First-principles data

Crystal & Space group & System & Functional & Result \\
\hline
Pd3NiGe4 & #6 & neutral Pd monovacancy (site 2 of 3), 32-site supercell & PBEsol & near-Fermi-level density of states (DOS, window half-width ≈ 0.4 eV) 0.308 states/eV per atom \\
MgGa & #2 & Cd atom occupying a Ga lattice site, 1 of 16 replaced & r2SCAN & unit-cell parameter a 5.525 Å; lattice constant b 7.919 Å; unit cell dimension c 7.981 Å; doped-site bond distance d_avg, averaged over the 10 nearest neighbours 2.926 Å; lattice volume change on a per-atom basis 1.086 % \\